Simulation summary

formula  symmetry  theory  E<sub>f</sub> [eV per atom]
TlNa<sub>2</sub>SbO<sub>4</sub>  I-42m, tetragonal  r2SCAN  -1.5
Al<sub>5</sub>FeNi<sub>4</sub>  P4/mmm, tetragonal  MACE-MPA-0 (machine-learned potential)  -0.6
ZrTaHf<sub>2</sub>S<sub>8</sub>  P3m1, trigonal  LDA  -1.7
Ba7Al3O2  Cmmm  HSE06  -0.9